Computed values

compound; symmetry; case; measured; theory; result
LiGaV2O7; C2; -; -; PBE+U; "lattice constant a 7.014 Å; lattice constant b 8.248 Å; lattice constant c 4.901 Å; β of the conventional cell 105.5 °"
orthorhombic NaAgCr3O7; Fmmm, no. 69; -; -; PBE+U; "lattice constant a 5.800 Å; lattice constant b 11.37 Å; lattice constant c 16.68 Å"
orthorhombic LiHfZr2; Pmm2, no. 25; P = 3 GPa; -; GGA-PBEsol; "lattice constant a 2.991 Å; lattice constant b 4.970 Å; lattice constant c 5.404 Å; density 7.605 g/cm³; mean distance to the nearest neighbour 2.991 Å; shortest distance from Hf to its first shell of neighbours 2.991 Å"
Cu2ZnSnS4; I-42m; -0.8% uniaxial strain along [001]; unstrained Cu2ZnSnS4 (kesterite, I-42m): a = 5.427, c = 10.848 Å (powder, X-ray diffraction), density 4.567 g/cm³ (powder, X-ray density, X-ray diffraction); r2SCAN meta-GGA; "lattice constant a 5.419 Å; lattice constant c 10.77 Å; density 4.615 g/cm³; mean distance to the nearest neighbour 2.318 Å; shortest distance from S to its first shell of neighbours 2.294 Å; longest distance from S to its first shell of neighbours 2.437 Å"